First-principles data

With PET-OMAD-S (machine-learned potential), we obtain for Ga4Al4NP7 (Cm) a lowest optical phonon frequency at Γ (imaginary shown as negative) of 63.48 cm^-1.